Formula & Symmetry & Method & Lowest optical phonon at the zone centre (negative if imaginary) [cm⁻¹] \\
\hline
Li2PdSe2 & Immm & SevenNet-l3i5 (machine-learned potential) & 43.80 \\